Simulation summary

Q: What does r²SCAN give for LiBPbO4 (I-4) (on the lattice of LiBGeO4) (remark: without LO-TO splitting)?
A: The ω_max(Γ) is 1009 cm-1.

Q: What does SevenNet-0 (machine-learned potential) give for Ta2S5 (Pmm2, orthorhombic) (remark: without LO-TO splitting)?
A: The ω_max(Γ) is 433 cm-1.